Computed values

Formula, Space group, Case, Functional, Result
PbGeO4, -, "thin film exposing the (010) face, film thickness ca. 10 Å, Miller indices {110} in the underlying tetragonal lattice, Se substitution at the outermost O positions", PBE, electronic density of states near the Fermi level (within about 0.2 eV) 0.328 states/eV per atom
HfZr2Ni3Al3, Amm2, "(010) surface, 17.7 Å film", PBE, electronic density of states near the Fermi level (within about 0.2 eV) 0.591 states/eV per atom
(100) ordered Zr0.5Ti0.5Si surface, No. 31, film thickness 5.5 Å, PBE, electronic density of states near the Fermi level (within about 0.2 eV) 0.548 states/eV per atom
LiPt, P-6m2, "(11-20) surface, 8.3 Å film", RPBE, electronic density of states near the Fermi level (within about 0.2 eV) 0.532 states/eV per atom
(110) Ru3Ni surface, No. 47, film thickness 6.5 Å, PBEsol, electronic density of states near the Fermi level (within about 0.2 eV) 1.212 states/eV per atom
B2 CoGa, No. 221, -, PBEsol, electronic density of states near the Fermi level (within about 0.2 eV) 0.646 states/eV per atom; average Fermi velocity 2.655 10⁵ m/s
(10-10) gallium selenide surface, No. 194, film thickness 13.1 Å, LDA, electronic density of states near the Fermi level (within about 0.2 eV) 0.348 states/eV per atom
(100) ordered PdGe0.5Si0.5 surface, No. 31, film thickness 5.2 Å, PBE, electronic density of states near the Fermi level (within about 0.2 eV) 0.400 states/eV per atom